{"compound": "decomposition of surface-bound MoO(OH) to surface-bound MoO and OH on silicon-terminated Mo5Si3(110)", "method": "rev-vdW-DF2", "remark": "this method puts whole depositions too far uphill", "Δ_rE for separately adsorbed species [eV]": 0.21}
{"compound": "hcp Ti", "system": "defect pair of copper at a substitutional site and a vacancy, in the lowest-energy configuration along its migration path", "method": "RPBE", "remark": "a rival form or path lies close; the same calculation in PBEsol missed its lab check", "Ω_rel [Å^3]": -12.3}